Calculated properties

Cu2Zn3 in Fdd2, No. 43, (100)-oriented surface, film 6.5 angstroms in thickness; HSEsol (remark: doubtful: the cells may differ in a second way, such as a distortion that only some of them made, so their differences needn't come from the stated change); average DOS within approximately ±0.2 eV of the Fermi level: 0.295 states/eV per atom
AsBaF in C2/m, No. 12, (010)-oriented surface, film 4.5 angstroms in thickness; rev-vdW-DF2 (remark: doubtful); average DOS within approximately ±0.2 eV of the Fermi level: 0.312 states/eV per atom
NbSiZr in Pnma, No. 62, (010)-oriented surface, film 7.2 angstroms in thickness; r²SCAN; average DOS within approximately ±0.2 eV of the Fermi level: 0.760 states/eV per atom
PdNi2Sn4 in C2/m, (001) surface, 10.1 Å film; BEEF-vdW; average DOS within approximately ±0.2 eV of the Fermi level: 0.586 states/eV per atom
BiMoTi4 in C2/m, No. 12, (010)-oriented surface, film 5.1 angstroms in thickness; LDA; average DOS within approximately ±0.2 eV of the Fermi level: 1.301 states/eV per atom
Ca2CuPd2, (100)-cut slab, ≈7-Å-thick layer, indices in the ordered crystal's lattice basis; r²SCAN; average DOS within approximately ±0.2 eV of the Fermi level: 0.378 states/eV per atom
BaSn3 in P63/mmc, No. 194; r²SCAN (remark: doubtful); average DOS within approximately ±0.2 eV of the Fermi level: 0.388 states/eV per atom
ZrTa2WC4 in R3m; r²SCAN; average DOS within approximately ±0.2 eV of the Fermi level: 0.305 states/eV per atom
Mo6TaTi2 in C2/m, No. 12, (010)-oriented surface, film 13.2 angstroms in thickness; r²SCAN+SOC; average DOS within approximately ±0.2 eV of the Fermi level: 0.888 states/eV per atom
HfMgSc in P4/nmm, No. 129, (100)-oriented surface, film 11.1 angstroms in thickness; PBEsol; average DOS within approximately ±0.2 eV of the Fermi level: 1.086 states/eV per atom
Co2S2Sc7 in Imm2, No. 44, (010)-oriented surface, film 20.3 angstroms in thickness; LDA; average DOS within approximately ±0.2 eV of the Fermi level: 0.940 states/eV per atom
BaSrCuGe in R3m, (11-20) surface, 6.5 Å film; HSE06; average DOS within approximately ±0.2 eV of the Fermi level: 0.456 states/eV per atom
Ag4Mg2Sr, (100)-cut slab, roughly 11 angstroms thick, using the ordered phase's crystallographic axes, outermost silver atoms replaced by palladium; HSE06 (remark: doubtful); average DOS within approximately ±0.2 eV of the Fermi level: 0.307 states/eV per atom
Y2NiIn, (110) film, about 7 Å thick (on the ordered crystal's own axes), with Al for the outermost In; r²SCAN; average DOS within approximately ±0.2 eV of the Fermi level: 0.800 states/eV per atom
Fe2MnNi in R-3m, No. 166, (11-20)-oriented surface, film 4.9 angstroms in thickness; HISS; average DOS within approximately ±0.2 eV of the Fermi level: 0.169 states/eV per atom; spin polarization around the Fermi energy: 20.52 %; maximum local spin moment: 4.047 Bohr magnetons
MgScHfFe in P4mm, (110) surface, 4.3 Å film; PBEsol; average DOS within approximately ±0.2 eV of the Fermi level: 0.922 states/eV per atom